Calculated properties

Formula	Case	Functional	Remark	Result
amorphous SiO₂ surface carrying 4.1 × 10¹⁴ OH/cm²	band of the antisymmetric C-H stretch of CH3 bonded to O (2 modes per cell) at the reacting site after the step O-H* + SiMe3(OMe) → O-SiMe2(OMe)* + CH4, A_cell = 1.5 nm²	r2SCAN+rVV10	such values missed their lab check in r2SCAN+rVV10; one small patch, and a learned potential made the glass; the product may have lower forms	ω_harm (lowest mode of the band) 3092 1/cm; position of the band's highest-lying mode in the harmonic approximation 3116 1/cm; harmonic wavenumber for polarization perpendicular to the surface 3093 1/cm; harmonic vibrational frequency (E ∥ surface) 3108 1/cm
(1̄11) facet of monoclinic HfO₂ hydroxylated to 2.3 terminal and 2.3 bridging OH sites per nm²	band of the rock of CH3 bonded to Al and Hf (mixed with the rock of CH3 bonded to Al; 2 modes per cell) at the reacting site after the step O-H* + AlMe3 → O-AlMe2* + CH4, A_cell = 1.3 nm²	r2SCAN+rVV10	such values missed their lab check in r2SCAN+rVV10; the product may have lower forms	ω_harm (lowest mode of the band) 586 1/cm; position of the band's highest-lying mode in the harmonic approximation 606 1/cm